Simulation summary

1. amorphous SiO2 with 4.1 OH/nm², reaction [C2H2N3]* + MoCl5 → Cl* + [C2H2N3]MoCl4 at a full inhibitor layer of 1,2,4-triazole (bound by triazole + OH* → C2H2N3* + H2O; 3.4 per nm²), simulation cell cross-section 1.45 nm²: r2SCAN+rVV10 (remark: one patch of a glass that a learned potential made; the slab has a lower form) net Bader charge of the reacting Si atom at the TS 3.29 e, net Bader charge of the reacting N atom at the TS -0.76 e, net Bader charge of the reacting Mo atom at the TS 2.12 e, net Bader charge of the reacting Cl atom at the TS -0.73 e